With r2SCAN molecular dynamics, we obtain for one impact of a neutral 15 eV Ar atom on surface obtained by adding 13.5 F atoms per nm² to pristine Si(100) with tilted dimers in p(2×2) order (θ = 0° from the surface normal, impact parameter b = 0.72 Å (F, height 1.0 Å) and 1.81 Å (Si, depth 0.2 Å), T_slab = 0 K, depth = 0 at the topmost host atom, negative above) (remark: one trajectory, not a mean) a potential energy gain after 1.3 fs of -0.01 eV, a potential energy gain after 8.9 fs of 0.10 eV, a potential energy gain after 16.7 fs of 1.38 eV, a potential energy gain after 25.5 fs of 5.68 eV, a potential energy gain after 39.7 fs of 3.90 eV and a potential energy gain after 55.8 fs of 6.55 eV.
Calculations on one impact of a neutral 50 eV Ar atom on clean Al(100) (θ_i = 0° from the normal, aim point 0.1 Å off the topmost Al, impact parameter b = 0.10 Å (top Al) and 1.90 Å (Al, 2.1 Å deep), T_slab = 0 K, depth = 0 at the topmost host atom, positive downward) with r2SCAN molecular dynamics (remark: one trajectory, not a mean) yield a potential energy gain after 31.5 fs of 10.56 eV, a potential energy gain after 61 fs of 25.17 eV, a potential energy gain after 146.3 fs of 13.37 eV, a potential energy gain after 196.9 fs of 7.74 eV, a potential energy gain after 215.8 fs of 7.23 eV and a potential energy gain after 253.5 fs of 5.61 eV.
With r2SCAN molecular dynamics, we obtain for the recoil ejection of O from the surface of W(110) with 0.5 ML O in threefold hollows, (2×1) (one run with a 9.075 eV kick on the outermost O, 3-fold O-W bonded to the surface, 50° from the outward normal at a random open azimuth, 1.13 nm² surface cell at 0 K) a potential energy gain after 8.17 fs of 2.66 eV, a potential energy gain after 20.85 fs of 6.03 eV, a potential energy gain after 38.23 fs of 7.42 eV, a potential energy gain after 60.04 fs of 7.83 eV, a potential energy gain after 77.02 fs of 7.58 eV and a potential energy gain after 97.14 fs of 8.01 eV.
With r2SCAN molecular dynamics, we obtain for one impact of a neutral 50 eV Ar atom on clean Ru(0001) (incidence along the surface normal, impact parameter 0.77 Å with respect to first-layer Ru and 1.30 Å with respect to Ru at 2.0 Å depth, surface temperature 0 K, depth counted downward from the top host atom) (remark: one trajectory, not a mean) a potential energy gain after 130.2 fs of 23.87 eV and a potential energy gain after 546.9 fs of 9.93 eV.
With r2SCAN molecular dynamics, we obtain for the recoil ejection of O from the surface of bare α-Al₂O₃(1-102) (one trajectory with 13.66 eV imparted along the outward normal to O lying 0.92 Å below the uppermost atom and held to the surface by 4 O-Al bonds, 1.22 nm² surface cell at 0 K) a potential energy gain after 42.47 fs of 10.21 eV, a potential energy gain after 54.51 fs of 11.43 eV, a potential energy gain after 67 fs of 11.84 eV, a potential energy gain after 84.7 fs of 12.28 eV and a potential energy gain after 105.7 fs of 12.14 eV.
With r2SCAN molecular dynamics, we obtain for one impact of a neutral 50 eV Ar atom on β-phase Si₃N₄(0001), clean and reconstructed (projectile launched perpendicular to the surface, aimed to miss nitrogen 0.8 Å deep by 1.78 Å and silicon 1.9 Å deep by 0.46 Å, 0 K substrate, depths taken from the highest host atom, negative above it) (remark: one trajectory, not a mean) a potential energy gain after 26.7 fs of 23.35 eV, a potential energy gain after 40.5 fs of 27.52 eV, a potential energy gain after 87.9 fs of 30.11 eV, a potential energy gain after 126 fs of 21.52 eV, a potential energy gain after 142.7 fs of 20.44 eV and a potential energy gain after 176.4 fs of 18.30 eV.
Calculations on one impact of a neutral 25 eV Ar atom on (0001) surface of α-quartz SiO₂ bearing 9.7 geminal silanols per nm² (incident along the normal, aimed at a point 0.1 Å from the highest Si atom, on a line that passes 1.36 Å from O at the top and 1.42 Å from O 0.2 Å below the top, slab at 0 K, depths below the host's highest atom, negative above it) with r2SCAN molecular dynamics (remark: the total energy wasn't well conserved; one trajectory, not a mean) yield a potential energy gain after 1.2 fs of -0.01 eV, a potential energy gain after 7.1 fs of 0.20 eV, a potential energy gain after 13 fs of 1.80 eV, a potential energy gain after 20.4 fs of 7.97 eV, a potential energy gain after 27.6 fs of 10.89 eV and a potential energy gain after 32.1 fs of 10.77 eV.
With r2SCAN molecular dynamics, we obtain for the recoil ejection of CuI from the surface of initially bare Cu(111), then modified (added I: 4.6 per nm²) (kick along the outward normal to the group CuI as a whole with ligands that it shared with its neighbours, which has 9 Cu-Cu and 2 I-Cu bonds to the surface and whose Cu lies 2.22 Å below the highest atom, 0.66 nm² cell at 0 K, one trajectory after a recoil of 6.109 eV) a potential energy gain after 190.18 fs of 3.77 eV, a potential energy gain after 226.05 fs of 3.93 eV, a potential energy gain after 261.74 fs of 4.01 eV, a potential energy gain after 309.57 fs of 4.02 eV, a potential energy gain after 363.38 fs of 4.30 eV and a potential energy gain after 429.15 fs of 4.72 eV.